Calculated properties

| compound | system | theory | remark | result |
|---|---|---|---|---|
| reaction AlH(N(CH3)2)2* → Al(N(CH3)2)2* + H* on Al-terminated Ni2Al3(10-11) | - | rev-vdW-DF2 | this method puts whole depositions too far uphill | energy of reaction with all species adsorbed separately 0.36 eV |
| surface reaction SiH2Cl2* → SiHCl2* + H* over IrSi(011), Si-terminated, axes b < a < c, with a preadsorbed F density of 5.1 per nm² | slab cell with a surface area of 1.57 nm² | RPBE//rev-vdW-DF2 | not checked against measurements; it may split as it lands | energy of reaction with all species adsorbed separately -0.73 eV |
| the reaction SiH2I2* → SiHI2* + H* on Si-terminated CoSi2(111) precovered with 5.4 Co per nm² | 1.12 nm² cell | rev-vdW-DF2 | not checked against measurements; an adsorbed state may be short-lived; it may split as it lands | energy of reaction with all species adsorbed separately -0.68 eV |
| amorphous Al3O3N | reaction Al-N + HCl → Al-Cl + H-N of one molecule with one Al-N bond, at one 1.97 Å bond picked for a low transition state and for a low product, with the attacked Al bonded to 2 O and 2 N, and the leaving N to 4 Al at angles of 106°, 113° and 117° to the bond | PBE0-D3(BJ) on r²SCAN+rVV10 geometries | the same calculation in r2SCAN+rVV10 missed its lab check on reaction energies; a learned potential made the glass; other bonds change too; the search is unsure in glasses with a metal; the molecule falls apart with no barrier; includes a lasting rearrangement of the glass | reaction energy ΔE referenced to the isolated molecule and the bare glass, negative if favorable -0.38 eV |
| surface reaction MoBr(ads) → Mo(ads) + Br(ads) on hexagonal MoSi2(10-11) with Si termination | - | rev-vdW-DF2 | this method puts whole depositions too far uphill; the surface itself rearranges | energy of reaction with all species adsorbed separately 0.72 eV |
| the reaction CH2NH2* → CHNH2* + H* on Al/Ru-terminated RuAl(110) | - | r²SCAN+rVV10//rev-vdW-DF2 | not checked against measurements; the slab's lower magnetic state isn't used | energy of reaction with all species adsorbed separately -0.44 eV |
| the reaction Si3H8* → SiH3SiH2* + SiH3* on Si-terminated PtSi(011) (axes b < a < c) precovered with 15.8 Si per nm² | 1.58 nm² cell | optB88-vdW//rev-vdW-DF2 | not checked against measurements; the surface itself rearranges; the layer rearranges into a lower form than its reference; the search may have missed a lower arrangement of the layer | energy of reaction with all species adsorbed separately -1.69 eV |
| (101) face of α-cristobalite (SiO2) bearing 4.9 NH2 per square nanometre | reaction N-H* + MgCp2 → N-Mg(C5H5)* + CpH (first ligand exchange), A_cell = 1.63 nm² | HSE06-D3(BJ)//r²SCAN+rVV10 | not checked against measurements; the surface is metastable, as it has a lower form | net energy change from isolated reactants to isolated products -0.27 eV; pre-desorption reaction energy E_rxn (vs. separated reactants) -0.56 eV; energy cost of releasing the product molecule from the surface into the gas phase 0.30 eV |
| reaction Hf(N(CH3)2)3(Cp)* → Hf(N(CH3)2)2(Cp)* + N(CH3)2* on Si-terminated HfSi(210) (axes b < c < a) | - | optB88-vdW//rev-vdW-DF2 | this method puts whole depositions too far uphill | energy of reaction with all species adsorbed separately -1.45 eV |
| adsorbed-state conversion of Hf(NH3)Br2 into Hf(HBr)(NH2)Br on (100)-oriented HfN with hafnium/nitrogen surface termination | - | RPBE//rev-vdW-DF2 | this method puts whole depositions too far uphill | energy of reaction with all species adsorbed separately 1.50 eV |
| cyclo[CH(SiH)CHCHCHCH](a) → cyclo[CH(Si)CHCHCHCH](a) + H(a) step on a Mo5Si3(110) slab with Si termination | - | RPBE//rev-vdW-DF2 | not checked against measurements | energy of reaction with all species adsorbed separately -0.20 eV |
| clean InAs(001)-β2(2×4) | reaction AsH2C(CH3)3(g) → AsHC(CH3)3* + H* (dissociative adsorption) at the two atoms of one dimer (bare As and bare As), upper dimer, 2.96 nm² supercell | HSE06-D3(BJ)//r²SCAN+rVV10 | not checked against measurements | reaction energy from separated reactants to product -0.58 eV; reaction energy at the most stable site found, from separated reactants to product -1.26 eV |
| bond scission in adsorbed SiF4 yielding SiF3* + F* on the Si/Ti-terminated (131) plane of the C54 polymorph of TiSi2 (Miller indices for a < b < c) | - | RPBE//rev-vdW-DF2 | not checked against measurements | energy of reaction with all species adsorbed separately -1.21 eV |
| amorphous GeSe2 | reaction Ge-Se + HBr → Ge-Br + H-Se of one molecule with one Ge-Se bond, at one 2.44 Å bond picked for a low product, with the attacked Ge bonded to 2 Se, and the leaving Se to 2 Ge at an angle of 94° to the bond | r²SCAN+rVV10 | this method missed its lab check on reaction energies; a learned potential made the glass | reaction energy ΔE referenced to the isolated molecule and the bare glass, negative if favorable -0.22 eV |
| reaction ZrCpCl3* → Zr(cyclo[CCHCHCHCH])Cl3* + H* on Si-terminated ZrSi2(021) (axes c < a < b) | - | rev-vdW-DF2 | this method puts whole depositions too far uphill | energy of reaction with all species adsorbed separately -0.19 eV |
| α-AlF3(01-12) with one added AlF3 unit | ligand transfer F* + Ga(NMe2)3 → NMe2* + GaF(NMe2)2, which hands NMe2 to the added Al atom (originally bonded to 5 F), 1.92 nm² cell | rev-vdW-DF2//r²SCAN+rVV10 | not checked against measurements; the product has a lower form | energy of reaction between the separated reactants and the separated products 0.54 eV; reaction energy of the product desorption step 2.51 eV |